DFT results

hexagonal GaN, nearest-neighbor Mn_{Ga}–Hᵢ pair, charge 0, spin 5/2, about C3v symmetry, nucleus: Ga with 4 N at 1.90 to 1.96 Å, 3.28 Å from the atom with the most spin, mean of 6 alike by HSE06 hybrid DFT (remark: the isotropic part lacks core polarization) -> isotropic ⁶⁹Ga hyperfine coupling a 14.1 MHz, axial ⁶⁹Ga hyperfine coupling b (A∥ = a + 2b) 0.84 MHz